Calculated properties

compound & space group & theory & remark & energy of mixing from SrSnO3 and PbSnO3 in the I4/mcm structure [meV/atom] \\
\hline
strontium lead tin oxide SrPbSn$_{2}$O$_{6}$ & I$\bar{4}$2m & MACE-MPA-0 (machine-learned potential) & doubtful: the cell and its end members may not have kept one structure & -5.090 \\